Simulation summary

Compound & Symmetry & Theory & Mean Y–neighbor distance (12 nearest neighbors) [Å] & Mean Gd–neighbor distance (12 nearest neighbors) [Å] \\
\hline
YGdMg$_{10}$ & C2/m & PBEsol & 3.270 & 3.274 \\